First-principles data

Within HSE06 ΔSCF on r²SCAN+rVV10 geometries, an F atom (in F5Mo; bonded to Mo; accepting an H bond from O; one of 4 alike) of reacted MoF6 (split into F5MoO (with O from the slab, on Hf) and F (on Hf)) on hydroxylated (001) surface of monoclinic HfO<sub>2</sub> with 7.6 bridging OH groups per nm² (adsorbate coverage of 0.95 per nm²) (remark: not checked against measurements; other products may be lower) is found to have an E<sub>B</sub>(F 1s) − E<sub>B</sub>(F 1s, F bonded to Mo in MoF<sub>6</sub> gas) of -2.51 eV. An F atom (bonded to Ga of the surface; one of 2 alike) of reacted SF6 (split into F3S (with no bond to the surface) and 3 × F (on Ga)) on bare (110) face of GaAs (adsorbate coverage of 0.74 per nm²) was studied in HSE06 ΔSCF on r²SCAN+rVV10 geometries (remark: not checked against measurements; other products may be lower), where its E<sub>B</sub>(F 1s) − E<sub>B</sub>(F 1s, F bonded to S in SF<sub>6</sub> gas) equals -5.54 eV.